compound & case & method & remark & ΔE_diss(0 K) [eV] \\
\hline
breakup of the free negative ion HfBr₂⁻ into HfBr and Br⁻ fragments & - & ωB97M-V//ωB97X-D3(BJ) & not checked against measurements & 2.64 \\
gas-phase dissociation AlH2(OSiMe3)⁻ → AlH(OSiMe3)⁻ + H & - & ωB97M-V//ωB97X-D3(BJ) & not checked against measurements & 2.46 \\
gas-phase dissociation TiF3(NMe2)⁻ → TiF2(NMe2) + F⁻ & - & ωB97M-V//ωB97X-D3(BJ) & not checked against measurements & 3.62 \\
the gas-phase dissociation Co(CO)(NO)(CNMe)⁻ → Co(NO)(CNMe)⁻ + CO & CNMe: methyl isocyanide & ωB97M-V//ωB97X-D3(BJ) & not checked against measurements; the double hybrid and the other functionals disagree; spin-contaminated & 1.18 \\